{"compound": "pair of neutral Sb and Re atoms in vacuum", "system": "lowest electronic state found, relative to the separate atoms", "method": "scalar-relativistic MP2", "remark": "not checked against measurements", "pair potential V(r) at r = 0.45 Å [eV]": 5778.5, "pair potential V(r) at r = 1 Å [eV]": 296.0}
{"compound": "homonuclear pair of neutral sodium atoms in isolation", "system": "lowest electronic state found, relative to the separate atoms", "method": "scalar-relativistic CCSD(T)", "remark": "not checked against measurements", "pair potential V(r) at r = 0.1 Å [eV]": 9156.1, "pair potential V(r) at r = 0.125 Å [eV]": 6430.7, "pair potential V(r) at r = 0.15 Å [eV]": 4757.8, "pair potential V(r) at r = 0.2 Å [eV]": 2875.5, "pair potential V(r) at r = 0.25 Å [eV]": 1857.4, "pair potential V(r) at r = 0.3 Å [eV]": 1236.1}
{"compound": "an isolated pair of neutral S and Cl atoms", "system": "lowest electronic state found, relative to the separate atoms", "method": "scalar-relativistic CCSD(T)", "remark": "not checked against measurements", "pair potential V(r) at r = 0.15 Å [eV]": 9748.9, "pair potential V(r) at r = 0.2 Å [eV]": 5607.7, "pair potential V(r) at r = 0.25 Å [eV]": 3534.1, "pair potential V(r) at r = 0.3 Å [eV]": 2415.3, "pair potential V(r) at r = 0.35 Å [eV]": 1753.6, "pair potential V(r) at r = 0.4 Å [eV]": 1248.3}
{"compound": "pair of neutral H and Ge atoms in vacuum", "system": "lowest electronic state found, relative to the separate atoms", "method": "scalar-relativistic ωB97M-V", "remark": "not checked against measurements", "pair potential V(r) at r = 0.05 Å [eV]": 6268.9, "pair potential V(r) at r = 0.07 Å [eV]": 3936.6, "pair potential V(r) at r = 0.1 Å [eV]": 2314.6, "pair potential V(r) at r = 0.125 Å [eV]": 1621.2, "pair potential V(r) at r = 0.15 Å [eV]": 1187.2, "pair potential V(r) at r = 0.2 Å [eV]": 685.5}
{"compound": "an isolated pair of neutral Al and Se atoms", "system": "lowest electronic state found, relative to the separate atoms", "method": "scalar-relativistic MP2", "remark": "not checked against measurements; the basis may hold a barely bound electron too tightly", "pair potential V(r) at r = 0.6 Å [eV]": 520.2}
{"compound": "pair of neutral Se and Re atoms in vacuum", "system": "lowest electronic state found, relative to the separate atoms", "method": "scalar-relativistic PBE0", "remark": "not checked against measurements", "pair potential V(r) at r = 0.8 Å [eV]": 516.8, "pair potential V(r) at r = 0.9 Å [eV]": 317.7}
{"compound": "pair of neutral Zn and Ir atoms in vacuum", "system": "lowest electronic state found, relative to the separate atoms", "method": "scalar-relativistic CCSD(T)", "remark": "not checked against measurements; lacks spin-orbit coupling, which matters here; less sure, as one determinant describes the pair poorly", "pair potential V(r) at r = 1.3 Å [eV]": 42.51, "pair potential V(r) at r = 1.6 Å [eV]": 10.37, "pair potential V(r) at r = 1.8 Å [eV]": 3.036}
{"compound": "pair of neutral Tc and Cs atoms in vacuum", "system": "lowest electronic state found, relative to the separate atoms", "method": "scalar-relativistic r2SCAN", "remark": "not checked against measurements; r2SCAN's free Tc atom has a configuration that isn't the lowest in CCSD(T)", "pair potential V(r) at r = 1.8 Å [eV]": 8.594, "pair potential V(r) at r = 2 Å [eV]": 3.034, "pair potential V(r) at r = 2.2 Å [eV]": 1.056, "pair potential V(r) at r = 2.4 Å [eV]": -0.002, "pair potential V(r) at r = 2.6 Å [eV]": -0.312}
{"compound": "pair of neutral C and P atoms in vacuum", "system": "lowest electronic state found, relative to the separate atoms", "method": "scalar-relativistic Hartree-Fock", "remark": "not checked against measurements", "pair potential V(r) at r = 1.3 Å [eV]": 0.071, "pair potential V(r) at r = 1.4 Å [eV]": -1.817}
{"compound": "pair of neutral F and S atoms in vacuum", "system": "lowest electronic state found, relative to the separate atoms", "method": "scalar-relativistic ωB97M-V", "remark": "not checked against measurements", "pair potential V(r) at r = 0.1 Å [eV]": 10716.1, "pair potential V(r) at r = 0.125 Å [eV]": 7525.1, "pair potential V(r) at r = 0.15 Å [eV]": 5560.8, "pair potential V(r) at r = 0.2 Å [eV]": 3310.3, "pair potential V(r) at r = 0.25 Å [eV]": 2092.5, "pair potential V(r) at r = 0.3 Å [eV]": 1382.3}
{"compound": "pair of neutral Ga and Se atoms in vacuum", "system": "lowest electronic state found, relative to the separate atoms", "method": "scalar-relativistic r2SCAN", "remark": "not checked against measurements", "pair potential V(r) at r = 0.25 Å [eV]": 10688.7, "pair potential V(r) at r = 0.3 Å [eV]": 7004.8, "pair potential V(r) at r = 0.35 Å [eV]": 4627.6, "pair potential V(r) at r = 0.4 Å [eV]": 3198.6, "pair potential V(r) at r = 0.45 Å [eV]": 2297.0, "pair potential V(r) at r = 0.5 Å [eV]": 1672.9}
{"compound": "pair of neutral B and Fe atoms in vacuum", "system": "lowest electronic state found, relative to the separate atoms", "method": "scalar-relativistic r2SCAN", "remark": "not checked against measurements", "pair potential V(r) at r = 0.35 Å [eV]": 756.8, "pair potential V(r) at r = 0.4 Å [eV]": 539.6, "pair potential V(r) at r = 0.45 Å [eV]": 395.1, "pair potential V(r) at r = 0.5 Å [eV]": 292.0, "pair potential V(r) at r = 0.6 Å [eV]": 158.7, "pair potential V(r) at r = 0.7 Å [eV]": 86.51}
{"compound": "an isolated pair of neutral S and As atoms", "system": "lowest electronic state found, relative to the separate atoms", "method": "scalar-relativistic Hartree-Fock", "remark": "not checked against measurements", "pair potential V(r) at r = 0.5 Å [eV]": 1059.4, "pair potential V(r) at r = 0.6 Å [eV]": 584.9, "pair potential V(r) at r = 0.7 Å [eV]": 338.5, "pair potential V(r) at r = 0.8 Å [eV]": 210.1, "pair potential V(r) at r = 0.9 Å [eV]": 137.0, "pair potential V(r) at r = 1 Å [eV]": 91.36}
{"compound": "an isolated pair of neutral Cr and Ga atoms", "system": "lowest electronic state found, relative to the separate atoms", "method": "scalar-relativistic ωB97M-V", "remark": "not checked against measurements", "pair potential V(r) at r = 0.25 Å [eV]": 7993.4, "pair potential V(r) at r = 0.3 Å [eV]": 5181.8, "pair potential V(r) at r = 0.35 Å [eV]": 3552.8, "pair potential V(r) at r = 0.4 Å [eV]": 2504.1, "pair potential V(r) at r = 0.45 Å [eV]": 1728.5, "pair potential V(r) at r = 0.5 Å [eV]": 1218.5}
{"compound": "pair of neutral As and Lu atoms in vacuum", "system": "lowest electronic state found, relative to the separate atoms", "method": "scalar-relativistic ωB97M-V", "remark": "not checked against measurements", "pair potential V(r) at r = 0.35 Å [eV]": 8150.9, "pair potential V(r) at r = 0.4 Å [eV]": 5504.6, "pair potential V(r) at r = 0.45 Å [eV]": 3856.3, "pair potential V(r) at r = 0.5 Å [eV]": 2773.8, "pair potential V(r) at r = 0.6 Å [eV]": 1484.0, "pair potential V(r) at r = 0.7 Å [eV]": 814.4}
{"compound": "pair of neutral O and Pb atoms in vacuum", "system": "lowest electronic state found, relative to the separate atoms", "method": "scalar-relativistic CCSD(T)", "remark": "not checked against measurements", "pair potential V(r) at r = 0.8 Å [eV]": 205.6}
{"compound": "pair of neutral Sb and Cs atoms in vacuum", "system": "lowest electronic state found, relative to the separate atoms", "method": "scalar-relativistic CCSD(T)", "remark": "not checked against measurements", "pair potential V(r) at r = 2.8 Å [eV]": 0.012, "pair potential V(r) at r = 3 Å [eV]": -0.506}
{"compound": "an isolated pair of neutral Be and Zn atoms", "system": "lowest electronic state found, relative to the separate atoms", "method": "scalar-relativistic r2SCAN", "remark": "not checked against measurements", "pair potential V(r) at r = 2.4 Å [eV]": -0.106}
{"compound": "pair of neutral He and Pb atoms in vacuum", "system": "lowest electronic state found, relative to the separate atoms", "method": "scalar-relativistic CCSD(T)", "remark": "not checked against measurements", "pair potential V(r) at r = 0.35 Å [eV]": 764.1, "pair potential V(r) at r = 0.4 Å [eV]": 542.1, "pair potential V(r) at r = 0.45 Å [eV]": 393.1, "pair potential V(r) at r = 0.5 Å [eV]": 291.1}
{"compound": "pair of neutral Al and Ga atoms in vacuum", "system": "lowest electronic state found, relative to the separate atoms", "method": "scalar-relativistic PBE0", "remark": "not checked against measurements", "pair potential V(r) at r = 0.2 Å [eV]": 7700.2, "pair potential V(r) at r = 0.25 Å [eV]": 4852.0, "pair potential V(r) at r = 0.3 Å [eV]": 3173.0, "pair potential V(r) at r = 0.35 Å [eV]": 2148.1, "pair potential V(r) at r = 0.4 Å [eV]": 1495.5, "pair potential V(r) at r = 0.45 Å [eV]": 1073.3}
{"compound": "pair of neutral Li and Mn atoms in vacuum", "system": "lowest electronic state found, relative to the separate atoms", "method": "scalar-relativistic r2SCAN", "remark": "not checked against measurements", "pair potential V(r) at r = 0.07 Å [eV]": 9427.5, "pair potential V(r) at r = 0.1 Å [eV]": 5561.5, "pair potential V(r) at r = 0.125 Å [eV]": 3913.2, "pair potential V(r) at r = 0.15 Å [eV]": 2892.6, "pair potential V(r) at r = 0.2 Å [eV]": 1714.6, "pair potential V(r) at r = 0.25 Å [eV]": 1076.7}
{"compound": "an isolated pair of neutral C and Lu atoms", "system": "lowest electronic state found, relative to the separate atoms", "method": "scalar-relativistic LDA", "remark": "not checked against measurements", "pair potential V(r) at r = 0.5 Å [eV]": 643.6, "pair potential V(r) at r = 0.6 Å [eV]": 356.7, "pair potential V(r) at r = 0.7 Å [eV]": 203.5, "pair potential V(r) at r = 0.8 Å [eV]": 115.8, "pair potential V(r) at r = 0.9 Å [eV]": 65.54, "pair potential V(r) at r = 1 Å [eV]": 36.82}
{"compound": "pair of neutral Ag and W atoms in vacuum", "system": "lowest electronic state found, relative to the separate atoms", "method": "scalar-relativistic LDA", "remark": "not checked against measurements", "pair potential V(r) at r = 0.4 Å [eV]": 7781.0, "pair potential V(r) at r = 0.45 Å [eV]": 5371.1, "pair potential V(r) at r = 0.5 Å [eV]": 3795.3, "pair potential V(r) at r = 0.6 Å [eV]": 2046.1, "pair potential V(r) at r = 0.7 Å [eV]": 1168.1, "pair potential V(r) at r = 0.8 Å [eV]": 679.6}
{"compound": "an isolated pair of neutral Cd and Ir atoms", "system": "lowest electronic state found, relative to the separate atoms", "method": "scalar-relativistic MP2", "remark": "not checked against measurements", "pair potential V(r) at r = 0.9 Å [eV]": 452.3, "pair potential V(r) at r = 1 Å [eV]": 283.5}
{"compound": "pair of neutral Ba and Ta atoms in vacuum", "system": "lowest electronic state found, relative to the separate atoms", "method": "scalar-relativistic MP2", "remark": "not checked against measurements; lacks spin-orbit coupling, which matters here", "pair potential V(r) at r = 1.2 Å [eV]": 134.2, "pair potential V(r) at r = 1.3 Å [eV]": 89.45, "pair potential V(r) at r = 1.4 Å [eV]": 59.02, "pair potential V(r) at r = 1.5 Å [eV]": 38.95, "pair potential V(r) at r = 1.6 Å [eV]": 25.24, "pair potential V(r) at r = 1.8 Å [eV]": 9.969}
{"compound": "pair of neutral F and Ar atoms in vacuum", "system": "lowest electronic state found, relative to the separate atoms", "method": "scalar-relativistic ωB97M-V", "remark": "not checked against measurements", "pair potential V(r) at r = 0.1 Å [eV]": 11922.5, "pair potential V(r) at r = 0.125 Å [eV]": 8370.2, "pair potential V(r) at r = 0.15 Å [eV]": 6174.5, "pair potential V(r) at r = 0.2 Å [eV]": 3643.3, "pair potential V(r) at r = 0.25 Å [eV]": 2292.5, "pair potential V(r) at r = 0.3 Å [eV]": 1522.2}
{"compound": "pair of neutral Ne and As atoms in vacuum", "system": "lowest electronic state found, relative to the separate atoms", "method": "scalar-relativistic r2SCAN", "remark": "not checked against measurements", "pair potential V(r) at r = 0.45 Å [eV]": 908.4, "pair potential V(r) at r = 0.5 Å [eV]": 670.2, "pair potential V(r) at r = 0.6 Å [eV]": 391.7, "pair potential V(r) at r = 0.7 Å [eV]": 238.1, "pair potential V(r) at r = 0.8 Å [eV]": 142.1, "pair potential V(r) at r = 0.9 Å [eV]": 84.70}
{"compound": "pair of neutral Cl and Sn atoms in vacuum", "system": "lowest electronic state found, relative to the separate atoms", "method": "scalar-relativistic ωB97M-V", "remark": "not checked against measurements", "pair potential V(r) at r = 0.6 Å [eV]": 913.5, "pair potential V(r) at r = 0.7 Å [eV]": 543.4, "pair potential V(r) at r = 0.8 Å [eV]": 329.0, "pair potential V(r) at r = 0.9 Å [eV]": 207.8, "pair potential V(r) at r = 1 Å [eV]": 136.3, "pair potential V(r) at r = 1.1 Å [eV]": 91.39}
{"compound": "pair of neutral Mg and Cd atoms in vacuum", "system": "lowest electronic state found, relative to the separate atoms", "method": "scalar-relativistic r2SCAN", "remark": "not checked against measurements", "pair potential V(r) at r = 3 Å [eV]": -0.045}
{"compound": "an isolated pair of neutral Cl and Bi atoms", "system": "lowest electronic state found, relative to the separate atoms", "method": "scalar-relativistic MP2", "remark": "not checked against measurements; lacks spin-orbit coupling, which matters here", "pair potential V(r) at r = 1.6 Å [eV]": 13.94, "pair potential V(r) at r = 1.8 Å [eV]": 3.810, "pair potential V(r) at r = 2 Å [eV]": -0.682, "pair potential V(r) at r = 2.2 Å [eV]": -2.445}
{"compound": "pair of neutral Mg and Ba atoms in vacuum", "system": "lowest electronic state found, relative to the separate atoms", "method": "scalar-relativistic MP2", "remark": "not checked against measurements", "pair potential V(r) at r = 0.2 Å [eV]": 11541.9, "pair potential V(r) at r = 0.25 Å [eV]": 7130.0, "pair potential V(r) at r = 0.3 Å [eV]": 4750.5, "pair potential V(r) at r = 0.35 Å [eV]": 3282.1, "pair potential V(r) at r = 0.4 Å [eV]": 2311.9, "pair potential V(r) at r = 0.5 Å [eV]": 1247.9}
{"compound": "homonuclear pair of neutral antimony atoms in isolation", "system": "lowest electronic state found, relative to the separate atoms", "method": "scalar-relativistic r2SCAN", "remark": "not checked against measurements", "pair potential V(r) at r = 0.8 Å [eV]": 747.0, "pair potential V(r) at r = 0.9 Å [eV]": 477.2, "pair potential V(r) at r = 1 Å [eV]": 302.7, "pair potential V(r) at r = 1.1 Å [eV]": 193.3, "pair potential V(r) at r = 1.2 Å [eV]": 125.1, "pair potential V(r) at r = 1.3 Å [eV]": 82.04}